Ti₃Ga₂C₂ (0001) [P3̄m1] by r²SCAN (remark: on (0001), next to Ga) → dissociative adsorption barrier of gas-phase H₂ (r2SCAN) 0.84 eV, E_TS(H₂ dissociation, r²SCAN) 0.84 eV, r2SCAN dissociative adsorption energy of H₂ (adjacent fragments) -0.41 eV
Ag₂Zn₂Al (112) [C2/c] by r²SCAN (remark: on (112), next to Al and Zn) → dissociative adsorption barrier of gas-phase H₂ (r2SCAN) 1.04 eV, E_TS(H₂ dissociation, r²SCAN) 1.04 eV, r2SCAN dissociative adsorption energy of H₂ (adjacent fragments) 0.49 eV
Zr₄N (010) [Cmce] by the study of a molecule's splitting in DFT (r2SCAN, on a path from the gas that only a learned potential relaxed) (remark: on (010)) → dissociative adsorption barrier of gas-phase H₂ (r2SCAN) 0 eV
ordered Hg₀.₅Zn₀.₅Se₀.₅S₀.₅ (112̄0) [R3m] by r²SCAN (remark: on (11−20), nearest to Hg and S) → dissociative adsorption barrier of gas-phase H₂ (r2SCAN) 0.967 eV, r2SCAN dissociative adsorption energy of H₂ (adjacent fragments) 0.23 eV, E_TS(H₂ dissociation, r²SCAN) 0.97 eV